Q: What does vdW-DF-cx give for ZrBr (space group R-3m, no. 166) (+0.8% biaxial strain in the (0001) plane)?
A: The mean Fermi velocity is 1.752 10⁵ m/s, the energy relative to the unstrained cell is 1.401 meV/atom and the mean in-plane stress, positive in tension is 1.179 GPa.

Task: estimate the GGA-PBEsol result for ZrNbSe2Te2 (space group P2/m, no. 10).
Answer: bulk modulus 32 GPa

Q: What does SCAN give for Hf3CN2 (space group P-3m1, no. 164)?
A: The volume is 11.7 Å³/atom.

Q: What does SevenNet-l3i5 (machine-learned potential) give for BaCaFe2O6 (space group P4/mmm, no. 123)?
A: The bulk modulus is 118 GPa.

Q: What does LAK give for NbZrN2 (space group P-6m2, no. 187)?
A: The volume is 11.8 Å³/atom.

Task: estimate the r²SCAN result for α-AlF3 (space group R-3c).
Answer: calculated band gap 9.10 eV
In experiments on it, the band gap is 11.0 eV (approximate value).

Task: estimate the GGA-PBE result for GaAlAsSb (space group P3m1, no. 156).
Answer: shear modulus (Hill average) 31.07 GPa, Young's modulus (Hill average) 77.60 GPa, elastic constant C11 94.50 GPa, elastic constant C12 33.37 GPa, elastic constant C13 23.09 GPa and elastic constant C33 116.1 GPa

Task: estimate the GGA-PBEsol result for NaCl-type YAs (-0.75% uniaxial strain along [001]) (remark: without LO-TO splitting).
Answer: highest zone-center phonon 200 cm-1

Task: estimate the GGA-PBEsol result for ZnGeHf2P4 (space group I-4).
Answer: density of states within about 0.2 eV of the Fermi level 0.357 states/eV per atom

Task: estimate the MACE-MPA-0 (machine-learned potential) result for Li5BiO (space group F-43m, no. 216) (remark: without LO-TO splitting).
Answer: highest zone-center phonon 751 cm-1

Task: estimate the MACE-MPA-0 (machine-learned potential) result for Na2Nb2O3Se3 (space group R3).
Answer: volume 18.8 Å³/atom

Task: estimate the PET-OMat-S+D3(BJ) (machine-learned potential) result for CdHgCl4 (space group P-4m2, no. 115).
Answer: volume 26.3 Å³/atom